According to r2SCAN ΔSCF on HSE06 geometries, an O atom (bonded to 1 H at 0.98 Å, 1 Zn at 1.96 Å and 1 Ga at 1.99 Å; bonded to the added H; 1.7 Å into the amorphous InGaZnO4 from the interface) at Cu on Ga's site with added H (charge 0; spin moment 1 μB; 1.5 Å into the amorphous InGaZnO4 from the interface) in a stack of amorphous Al2O3 on amorphous InGaZnO4 (remark: atoms' shifts narrowly missed their lab check; one small model of the interface; the mean of any spin-split line; includes a wider rearrangement of the stack) has an O 1s CLS vs. mean BE inside defect-free a-InGaZnO₄ of 1.54 eV.
According to r2SCAN ΔSCF, a Zn atom (neighbours O at 1.86, 1.93, 2.01 and 2.48 Å; nearest metal Zn at 2.79 Å) in indium zinc oxide (amorphous, 1 In per 3 Zn) (undefected host, quenched structure no. 7) (remark: not checked against measurements; a learned potential made the glass) has a Zn 2p core-level binding energy shift relative to the Zn average in the defect-free film of 0.62 eV.
At the HSE06 on r2SCAN geometries level, an O atom (bonded to 3 Ga; 2.26 Å from the defect) at an O vacancy (charge +2; the missing O was bonded to 1 In and 2 Ga; nearest metals In at 1.9 Å, Ga at 2.0 Å, Ga at 2.6 Å, Ga at 2.7 Å and In at 3.3 Å) in indium gallium oxide (amorphous, 1 In per 5 Ga) (remark: such values missed their lab check; a learned potential made the glass; includes a lasting rearrangement of the glass) shows a ¹⁷O quadrupole coupling C_Q (eQV_zz/h) of 6.42 MHz.
According to HSE06-D3(BJ)//r2SCAN+rVV10, the reaction Cd* + F* + HNMe2(g) → Cd(NMe2)* + HF(g) at a top Cd atom (originally bonded to 7 F) on CdF₂(111) slab (1.50 nm² supercell) (remark: not checked against measurements; a state may be metastable) has a ΔE_rxn for the ligand-uptake step of 0.90 eV.
According to RPBE, chlorine on the sulfur site adjacent to carbon on the sulfur site in 2H-MoS₂ (2H phase, experimental lattice constants, charge state 0, C_3v symmetry) has an average C–Mo bond length over 3 bonds to the defect C of 2.022 Å.
According to RPBE on r2SCAN geometries, yttrium on the ruthenium site in RuSi (space group Pm3̄m, cubic) (element-rich limits at μi = μi(pure element) or where a vacancy formation energy reaches zero, other compounds neglected) (remark: not checked against measurements; may not be converged with the cell's size) has a solution energy of Y under Ru-rich conditions, relative to bulk Y of 2.66 eV and a solution energy of Y under Si-rich conditions, relative to bulk Y of 2.19 eV.
According to G0W0@ωB97X-D3(BJ)//ωB97X-D3(BJ), gaseous TiHF (name: fluorohydridotitanium) (remark: not checked against measurements) has a vertical ionization energy from occupied level 1 (counted from the HOMO, degenerate levels as one) of 7.8 eV, a vertical ionization energy from occupied level 2 (counted from the HOMO, degenerate levels as one) of 8.9 eV, a vertical ionization energy from occupied level 3 (counted from the HOMO, degenerate levels as one) of 10.3 eV, a vertical ionization energy from occupied level 4 (counted from the HOMO, degenerate levels as one) of 10.4 eV, a vertical ionization energy from occupied level 5 (counted from the HOMO, degenerate levels as one) of 14.3 eV and a vertical ionization energy from occupied level 6 (counted from the HOMO, degenerate levels as one) of 14.8 eV.
At the r2SCAN+rVV10 level, the etch step (*Si)(*SiH)2Si(OH) + HF(g) → (*SiH)2SiF(OH) + *SiH (HF breaking the Si-Si back bond) on H/Si(110) at a coverage of one H on every top-layer Si atom (cell area 1.25 nm²) (remark: its k-points omit Γ, so the gap may be too wide) shows an E_HOMO (slab, before reaction, vs. vacuum) of -5.38 eV and an E_LUMO (slab, before reaction, vs. vacuum) of -3.31 eV.